We ran r2SCAN+rVV10 on a substrate-free film of 6 cation layers cut parallel to (101̄0) from a wurtzite-type AlN crystal (P63mc) (2×1 cell, with 4 H2O taken up on each face per 31 Å² cell) (remark: not checked against measurements) and found that its mean bond length of NH bound to 3 cations (at the surface) is 1.89 Å, its mean Bader charge of NH bound to 3 cations (at the surface) is -1.61 e, its mean bond length of NH2 bound to 1 cation (at the surface) is 1.83 Å, its mean Bader charge of NH2 bound to 1 cation (at the surface) is -0.77 e, its mean bond length of NH3 bound to 1 cation (at the surface) is 1.98 Å and its mean Bader charge of NH3 bound to 1 cation (at the surface) is 0.00 e.

We ran r2SCAN+rVV10 on a free-standing (011) film of 8 cation layers cut from monoclinic (P21/c) HfO2 (with 3 × (O replaced by NH) on each face per 37 Å² cell) (remark: not checked against measurements) and found that its mean bond length of NH bound to 3 cations (at the surface) is 2.29 Å, its mean Bader charge of NH bound to 3 cations (at the surface) is -1.25 e, its mean bond length of NH2 bound to 2 cations (at the surface) is 2.30 Å, its mean Bader charge of NH2 bound to 2 cations (at the surface) is -0.62 e, its mean bond length of O bound to 3 cations (at the surface) is 2.11 Å and its mean Bader charge of O bound to 3 cations (at the surface) is -1.33 e.